crystal, space group, method, result
SrInPuCl6, P-31c, r²SCAN+U, formation energy -2.21 eV per atom
Sc3Rh2Ag, P4/mmm, r²SCAN, unscreened plasma energy of free electrons 4.79 eV; least unscreened plasma energy over polarisations 4.55 eV; lowest plasmon 11.31 eV; plasmonic quality −ε1/ε2 at 633 nm 0.55; sunlight absorbed by an opaque piece 42 %; daylight through a 10 nm film 49 %
Fe2Mo2O7(SeO3)2·H2O, "C2/c, no. 15", r²SCAN+U, distance to the next valence band of its spin 0.00 eV
Ba2(OH)2BrCl, "P3m1, no. 156", r²SCAN, bulk over shear modulus 2.89; longitudinal sound speed 3.46 km/s; transverse sound speed 1.68 km/s; mean sound speed 1.89 km/s; Debye temperature 198 K; minimum lattice thermal conductivity 0.47 W/(m K)